Computed values

With mTASK, we obtain for the (100) surface of CaAl2Se4 in I422 (7.4 Å film) an EA of 1.56 eV.
Calculations on an atomically thin sheet of orthorhombic AtHfN in #59 (2 layers) with sX-LDA yield an EA of 4.32 eV.
Calculations on the (11-20) face of rhombohedral FGeSr in #166 (8.1 Å film) with MS0 yield an EA of 2.76 eV.
With r2SCAN+D3(BJ), we obtain for the (001) face of tetragonal CsNbTe4Tl2 in #121 (4.5 Å film) an EA of 3.41 eV.
With PBEsol+D3, we obtain for a (100) surface slab of Cd2HgTe3 (about 14 Å thick ({11-20} on the underlying hexagonal axes), with S for the outermost Te) an EA of 4.43 eV.
With PBEsol+D3(BJ), we obtain for the (100) face of orthorhombic Cd4S5Zn in #44 (8.1 Å film) an EA of 4.31 eV.
With r²SCAN, we obtain for the (11-20) surface of Ga4NP2As in P3m1 (7.4 Å film) an EA of 3.99 eV.
Calculations on the (010) face of monoclinic MgO3Zn2 in #9 (4.8 Å film) with BEEF-vdW yield an EA of 3.82 eV.